First-principles data

With r²SCAN+rVV10, we obtain for the reaction Ru(PhEt)(Et-chd·H)* + H2 → RuH(PhEt)(Et-chd·H)* + H* (with that H on an atom that held the fragment) on OH-terminated amorphous TiO2 (4.1 groups/nm²) bearing O-Ru(PhEt)(Et-chd·H)* formed from Ru(PhEt)(Et-chd) and O-H* (A = 1.46 nm² per cell) (remark: one patch of a glass that a learned potential made; the precursor's own reaction is doubtful) a Bader charge of the reacting O atom at the transition state of -1.00 e and a Bader charge of the reacting Ru atom at the transition state of 0.86 e.
With transition-state theory on ωB97M(2)//PBE0-D3(BJ), we obtain for the gas-phase reaction GeCl3(NEt2) → GeCl3(NHEt) + C2H4 (remark: not checked against measurements) a log10 of the high-pressure rate constant in s⁻¹ (200 °C) of -20.1, a log10 of the high-pressure rate constant in s⁻¹ (300 °C) of -14.3 and a log10 of the high-pressure rate constant in s⁻¹ (400 °C) of -10.1.